DFT results

RuFeTe2Se2 [P2/m], +1.5% biaxial strain in the (100) plane / PBE (remark: doubtful) / strain energy per atom: 5.782 meV/atom / mean biaxial stress (tension positive): 3.073 GPa